An interstitial Ta atom in silicon (Si) (charge +1, spin 1, about C3v symmetry, nucleus: Si with 4 Si at 2.34 to 2.46 Å and 1 Ta at 2.81 Å, 2.81 Å from the atom with the most spin, mean of 3 alike) was studied in PBEsol on HSE06 geometries (remark: the ground state is unsure; sensitive to the k-mesh; the isotropic part lacks core polarization), where its Fermi-contact hyperfine coupling a for silicon-29 equals 0.03 MHz and its anisotropic HF interaction constant b for ²⁹Si (defined by A∥ = a + 2b) equals -1.50 MHz.